DFT results

According to r²SCAN+U+rVV10 shifted to the HSE06 gap, Rb3K3CrCl8 [C2/m] has a refractive index at 589 nm normal to the bc plane of 1.53, a refractive index nb at 589 nm of 1.54 and an index of refraction for c-polarized light (589 nm) of 1.55. At the r²SCAN+rVV10 shifted to the HSE06 gap level, tetragonal CdIn₂Po₄ [I4̄, no. 82] shows a no(589 nm) of 4.63 and an index of refraction for c-polarized light (589 nm) of 4.56. At the r²SCAN+rVV10 shifted to the HSE06 gap level, monoclinic Br₃O₂Rb₄ [C2/c, no. 15] shows a refractive index at 589 nm normal to the bc plane of 1.56, a refractive index nb at 589 nm of 1.57 and an index of refraction for c-polarized light (589 nm) of 1.59. At the r²SCAN shifted to the HSE06 gap+SOC level, monoclinic AtCl₂CsCu₂ [P2₁/m, no. 11] shows a refractive index at 589 nm at 38° to the c axis of 2.03, a refractive index nb at 589 nm of 2.09 and a refractive index at 589 nm in a direction 16° from the a axis of 2.19. At the r²SCAN shifted to the HSE06 gap+SOC level, Li2BiSbTe4 [P2/m] shows a refractive index nb at 589 nm of 5.30, a refractive index at 589 nm at 9° to the c axis of 5.42 and a 589 nm index of refraction with vibration direction approximately normal to (100) of 5.79. According to r²SCAN+rVV10 shifted to the HSE06 gap, monoclinic Be₂Br₃Cl [Cm, no. 8] has a refractive index at 589 nm in a direction 22° from the a axis of 1.75, a refractive index at 589 nm at 50° to the c axis of 1.78 and a refractive index nb at 589 nm of 1.82. According to r²SCAN+rVV10 shifted to the HSE06 gap, LaCeH2Br4 [P-6m2] has a no(589 nm) of 1.92 and an index of refraction for c-polarized light (589 nm) of 1.85. At the r²SCAN shifted to the HSE06 gap level, orthorhombic ClF₄Fr [Immm, no. 71] shows a refractive index na at 589 nm of 1.44, a refractive index nb at 589 nm of 1.80 and an index of refraction for c-polarized light (589 nm) of 1.81. At the r²SCAN+rVV10 shifted to the HSE06 gap level, orthorhombic CdHg₃S₄ [Pmn2₁, no. 31] shows a refractive index na at 589 nm of 2.68, a refractive index nb at 589 nm of 2.68 and an index of refraction for c-polarized light (589 nm) of 2.71. According to r²SCAN shifted to the HSE06 gap, CuGeTeO6 [C2/c] has a refractive index nb at 589 nm of 1.99, a RI at 589 nm (close to the ab-plane normal) of 1.99 and a refractive index at 589 nm in a direction 7° from the a axis of 2.01. According to r²SCAN+rVV10 shifted to the HSE06 gap, orthorhombic CsLiS₄Y₂ [Cmcm, no. 63] has a refractive index na at 589 nm of 2.37, a refractive index nb at 589 nm of 2.31 and an index of refraction for c-polarized light (589 nm) of 2.35. At the r²SCAN+rVV10 shifted to the HSE06 gap level, orthorhombic CsHfLiSe₃ [Cmcm, no. 63] shows a refractive index na at 589 nm of 3.15, a refractive index nb at 589 nm of 2.53 and an index of refraction for c-polarized light (589 nm) of 2.93.